Computed values

crystal & space group & system & method & net moment [μB per atom] \\
\hline
(100)-oriented LaLiO$_4$V surface & P4/nmm & t$_{film}$ = 7.6 Å & r²SCAN & 0.14 \\
Co$_3$NTi & Pm$\bar{3}$m & - & GGA-PBEsol & 0.46 \\
CrMnTe2 & P-3m1 & (10-10) surface, 7.1 Å film & GGA-PBEsol & 1.85 \\
Ba2CoNiO5 & P4/mmm & - & GGA-PBE & 0.49 \\
MoNiSi & - & (110)-oriented film, roughly 10 angstroms thick, using the ordered phase's crystallographic axes, outermost molybdenum atoms replaced by niobium & PW91 & 0.12 \\
FeNi & - & (001)-oriented film, ≈9-Å-thick layer, film plane {110} in the underlying cubic frame, outermost Fe exchanged for Ru & DFT-LDA & 1.27 \\
(100)-oriented Fe$_3$Ni$_2$Pt surface & Cmmm & t$_{film}$ = 7.3 Å & GGA-PBE & 1.69 \\
VF2 & P42/mnm & - & GGA-PBE & 1.00 \\